Calculated properties

Within HSE06 ΔSCF on r2SCAN+rVV10 geometries, a surface Cu atom (bonded to O; 3.2 Å below the adsorbate-free surface's top heavy atom; one of 6 alike) beside reacted AlMe3 (split into CH3Al (on O), CH3 (on O) and CH3CuO (with CuO from the slab, with no bond to the surface)) on bare Cu2O(111) (coverage 0.81 per nm²) (remark: its lab check passed, but had no case like this; another termination may be more stable; the surface is metastable, as it has a lower form; includes a rearrangement of the slab; its calibration, in a metal, may not carry over; other products may be lower; less sure for a transition metal in a compound) is found to have a Cu 2p3/2 core ionization energy (relative to the vacuum level of the surface with no adsorbate, calibrated using one experimental peak) of 937.43 eV.
Within RPBE ΔSCF on r2SCAN+rVV10 geometries, a surface Cu atom (bonded to 9 Cu, and to C and Ni of the adsorbate; 0.1 Å above the adsorbate-free surface's top heavy atom; one of 3 alike) beside intact adsorbed Ni(CO)4 on bare Cu(111) surface (adsorption density 1.14 nm⁻²) (remark: its lab check passed, but had no case like this) is found to have a binding energy of the Cu 2p3/2 photoemission line (zero at the Fermi level, calibrated using one measured line) of 933.32 eV and a Cu 2p3/2 chemical shift referenced to the substrate's own Cu 2p3/2 line of 0.51 eV.